Calculations on the reaction F* + MoO2Cl2 → MoO2FCl2* (bound by one of its O in the place of that F) on (111) face of TiN with a complete fluorine adlayer in the bulk-continuation nitrogen sites (0.93 nm² cell, gas at 10 Pa) with transition-state theory on r²SCAN+rVV10 (remark: this method missed its lab check on sticking probabilities; a higher saddle may lie on the way; includes a rearrangement of the surface; other bonds change too; the product can fall back, so it assumes a further step that takes 1 s; the saddle may be that of another motion) yield a log10 of the net rate per site in s⁻¹ at 150 °C, ignoring competing reactions of 4.0, a log10 of the net rate per site in s⁻¹ at 250 °C, ignoring competing reactions of 1.1, a log10 of the net rate per site in s⁻¹ at 350 °C, ignoring competing reactions of -1.2 and a log10 of the net rate per site in s⁻¹ at 450 °C, ignoring competing reactions of -2.8.
With transition-state theory on optB88-vdW//r²SCAN+rVV10, we obtain for TaCl5 adsorbed on a full inhibitor layer of butanethiol (bound by BuSH → C4H9S* + ½ H2; 5.7 per nm²) on pristine Ru(0001) (1.57 nm² cell) (remark: not checked against measurements; with estimated vibrations) an Arrhenius parameter E<sub>a</sub> of molecular desorption at 400 °C of 0.66 eV, a base-10 logarithm of the rate constant for desorption of the intact molecule in s⁻¹ at 250 °C of 10.3, a base-10 logarithm of the rate constant for desorption of the intact molecule in s⁻¹ at 400 °C of 11.8 and a base-10 logarithm of the rate constant for desorption of the intact molecule in s⁻¹ at 550 °C of 12.6.
Calculations on the reaction Ru(acac)2(CO)2 → Ru(acac)2(CO)* + CO* (Ru(acac)2(CO)2 = bis(acetylacetonato)dicarbonylruthenium) on pristine Pt(111) (1.67 nm² cell, gas at 10 Pa) with transition-state theory on optB88-vdW//r²SCAN+rVV10 (remark: r2SCAN+rVV10 missed its lab check on sticking probabilities; its electronic state is in doubt; the adsorbed molecule has a nearly broken bond; the product can fall back, so it assumes a further step that takes 1 s; with estimated vibrations) yield a log10 of the net rate per site in s⁻¹ at 150 °C, ignoring competing reactions of 2.1, a log10 of the net rate per site in s⁻¹ at 250 °C, ignoring competing reactions of 3.4, a log10 of the net rate per site in s⁻¹ at 350 °C, ignoring competing reactions of 2.8 and a log10 of the net rate per site in s⁻¹ at 450 °C, ignoring competing reactions of 1.4.
With transition-state theory on ωB97M-V//r²SCAN+rVV10, we obtain for diethylzinc adsorbed on a full inhibitor layer of (dimethylamino)trimethylsilane (bound by SiMe3(NMe2) + H* → SiC3H9* + C2H7N; 2.5 per nm²), less one molecule per cell, on non-crystalline HfO<sub>2</sub> with 6.7 surface OH groups per square nanometer (1.19 nm² cell, gas at 10 Pa) (remark: not checked against measurements; one patch of a glass that a learned potential made; with estimated vibrations) a log10 θ<sub>mol</sub>,eq (fractional, non-reactive) at 250 °C of -3.7.
Calculations on the reaction O-H* + HfCp(NMe2)3 → O-Hf(C5H5)(NMe2)2* + HNMe2 (HfCp(NMe2)3 = (cyclopentadienyl)tris(dimethylamido)hafnium) on hydroxylated rutile SnO<sub>2</sub>(110) (4.7 terminal and 4.7 bridging OH per nm²) (1.29 nm² cell, gas at 10 Pa) with transition-state theory on rev-vdW-DF2//r²SCAN+rVV10 (remark: this method missed its lab check on sticking probabilities; an upper limit; no saddle was found; sensitive to the slab's thickness) yield a log10 of the reactive sticking coefficient at 250 °C of 0.0.
Calculations on the reaction C5H15N2Si* → CH3* + C4H12N2Si* at a full inhibitor layer of tris(dimethylamino)(methyl)silane (bound by SiMe(NMe2)3 → SiC5H15N2* + C2H6N*; 1.3 per nm²) on pristine W(110) (1.48 nm² cell) with r²SCAN+rVV10 yield a q<sub>Bader</sub> of the reacting Si atom at the transition state of 1.43 e and a q<sub>Bader</sub> of the reacting C atom at the transition state of -0.43 e.
Calculations on the reaction Hf(NEtMe)4 → Hf(NEtMe)3* + NEtMe* (opening one of the surface's Si-O bonds; Hf(NEtMe)4 = tetrakis(ethylmethylamido)hafnium) on amorphous SiO2 with 4.1 Si-CH3 per nm² (1.45 nm² cell) with r²SCAN+rVV10 (remark: one patch of a glass that a learned potential made; the saddle covers only part of the step; the slab may have a lower form) yield a q<sub>Bader</sub> of the reacting Si atom at the transition state of 3.18 e, a q<sub>Bader</sub> of the reacting O atom at the transition state of -1.59 e, a q<sub>Bader</sub> of the reacting Hf atom at the transition state of 2.47 e and a q<sub>Bader</sub> of the reacting N atom at the transition state of -1.42 e.
Calculations on the reaction O-H* + HfCl4 → O-HfCl3* + HCl at a full inhibitor layer of (dimethylamino)trimethylsilane (bound by SiMe3(NMe2) + H* → SiC3H9* + C2H7N; 2.8 per nm²), less one molecule per cell, on wurtzite CoO(0001) with 5.7 bridging OH per nm² (a model of cobalt's native oxide) (1.40 nm² cell, gas at 10 Pa) with transition-state theory on optB88-vdW//r²SCAN+rVV10 (remark: not checked against measurements; from a constrained structure, not a true saddle; the products lie above the transition state; this method nearly closes the oxide's gap; with estimated vibrations) yield an Arrhenius activation energy of the reaction from the adsorbed state at 250 °C of 0.94 eV, a log10 k<sub>fwd</sub> (k<sub>fwd</sub> in s⁻¹, adsorbed reactant) at 250 °C of 4.1 and a log10 of the reactive sticking coefficient at 250 °C of 0.0.
With transition-state theory on optB88-vdW//r²SCAN+rVV10, we obtain for H2 adsorbed on Si(100)-(2×1), with one H on each dimer atom, carrying the product of Si-H* + Ru(tmm)(CO)3 → Si-Ru(CO)3(tmm·H)* (1.18 nm² cell, gas at 10 Pa) (remark: not checked against measurements; the precursor's own reaction is doubtful) a log10 θ<sub>mol</sub>,eq (fractional, non-reactive) at 250 °C of -7.0.
With transition-state theory on r²SCAN+rVV10, we obtain for the reaction [C6H6N]* + HfCp2Me2 → Me* + [C6H6N]Hf(C5H5)2Me (HfCp2Me2 = bis(cyclopentadienyl)dimethylhafnium) at a full inhibitor layer of aniline (bound by aniline → C6H6N* + ½ H2; 5.4 per nm²), less one molecule per cell, on bare Cu(111) (1.48 nm² cell, gas at 10 Pa) (remark: not checked against measurements; a surface atom is drawn up, over an unknown barrier; with estimated vibrations) an Arrhenius activation energy of the gaseous product's desorption step, 250 °C of 1.17 eV, a log10 of the prefactor of desorption of the gaseous product in s⁻¹ at 250 °C of 18.9 and a log10 k<sub>des</sub> (k<sub>des</sub> in s⁻¹) for the gaseous product at 250 °C of 7.6.
With r²SCAN+rVV10, we obtain for the reaction Mo(MeCp)(CO)2(NO) → Mo(CO)2(NO)* + MeCp* (Mo(MeCp)(CO)2(NO) = dicarbonyl(methylcyclopentadienyl)(nitrosyl)molybdenum) on non-crystalline Ta<sub>2</sub>O<sub>5</sub> with 4.7 surface OH groups per square nanometer (1.27 nm² cell) (remark: this method missed its lab check on barriers; one patch of a glass that a learned potential made; the saddle may be that of another motion; the slab has a lower form) an E<sub>TS</sub> − E<sub>IS</sub>, with the adsorbed state as initial state (IS) of 1.86 eV and a ΔE‡ relative to the separated reactants of 0.56 eV.
Calculations on the reaction O-H* + Mo(NtBu)2(NMe2)2 → O-Mo(NtBu)2(NMe2)* + HNMe2 (Mo(NtBu)2(NMe2)2 = bis(tert-butylimido)bis(dimethylamido)molybdenum) at a full inhibitor layer of ethanol (bound by EtOH + OH* → C2H5O* + H2O; 5.4 per nm²), less one molecule per cell, on non-crystalline Al<sub>2</sub>O<sub>3</sub> with 7.2 surface OH groups per square nanometer (1.11 nm² cell, gas at 10 Pa) with transition-state theory on ωB97M-V//r²SCAN+rVV10 (remark: not checked against measurements; crowded by its periodic images; from a constrained structure, not a true saddle; one patch of a glass that a learned potential made; the slab has a lower form; the top may be a constrained point on the way into the layer; with estimated vibrations) yield a log10 of the net rate per site in s⁻¹ at 150 °C, ignoring competing reactions of -20.3, a log10 of the net rate per site in s⁻¹ at 250 °C, ignoring competing reactions of -17.5 and a log10 of the net rate per site in s⁻¹ at 350 °C, ignoring competing reactions of -15.6.
With r²SCAN+rVV10, we obtain for tricarbonyl(2,3-dimethylbutadiene)ruthenium adsorbed on NiAl(110) (clean surface) (0.92 nm² cell) (remark: not checked against measurements; the adsorbed molecule has a nearly broken bond) an E<sub>ads</sub> of the molecule (negative = bound) of -1.68 eV.
Calculations on the reaction C11H19O2* + H2 → Hthd + H* at a full inhibitor layer of 2,2,6,6-tetramethyl-3,5-heptanedione (enol) (bound by Hthd → C11H19O2* + ½ H2; 1.3 per nm²) on pristine Mo(110) (1.54 nm² cell) with RPBE//r²SCAN+rVV10 (remark: r2SCAN+rVV10 missed its lab check on layers' densities and losses; a higher saddle may lie on the way) yield a ΔE‡ relative to the separated reactants of 1.00 eV and a largest E<sub>a</sub> from a path minimum of 1.35 eV.
Calculations on the reaction Ge-H* + Ru(tmm)(CO)3 → Ge-Ru(CO)3(tmm·H)* (Ru(tmm)(CO)3 = tricarbonyl(trimethylenemethane)ruthenium) at a full inhibitor layer of (dimethylamino)trimethylsilane (bound by SiMe3(NMe2) + H* → SiC3H9* + C2H7N; 3.3 per nm²) on Si<sub>0.5</sub>Ge<sub>0.5</sub>(100) with OH on each dimer's Si and H on its Ge, on alternate sides of the row (1.22 nm² cell, gas at 10 Pa) with transition-state theory on HSE06-D3(BJ)//r²SCAN+rVV10 (remark: not checked against measurements; a structure isn't fully relaxed; from a constrained structure, not a true saddle; one random arrangement of the alloy; with estimated vibrations) yield an Arrhenius activation energy of the reaction from the adsorbed state at 250 °C of 4.56 eV, a log10 k<sub>fwd</sub> (k<sub>fwd</sub> in s⁻¹, adsorbed reactant) at 250 °C of -31.1 and a log10 of the reactive sticking coefficient at 250 °C of -45.1.
With ωB97M-V//r²SCAN+rVV10, we obtain for the reaction [C6H6N]* + HfCl4 → Cl* + [C6H6N]HfCl3 at a full inhibitor layer of aniline (bound by aniline + OH* → C6H6N* + H2O; 3.3 per nm²), less one molecule per cell, on hydroxylated hexagonal La<sub>2</sub>O<sub>3</sub>(0001) (10.0 OH/nm²) (1.20 nm² cell) (remark: not checked against measurements; from a constrained structure, not a true saddle; the constraint may raise the top; the products lie above the transition state; the slab has a lower form; the surface has many forms, and lower ones may exist) a ΔE‡ relative to the separated reactants of -1.44 eV.